Calculated properties

## NbTa$_3$Al$_4$Na$_8$O$_{20}$ (#11), (010) face, alternative slab cut
r²SCAN results
remark: may be polar
surface energy γ: 1.94 J/m2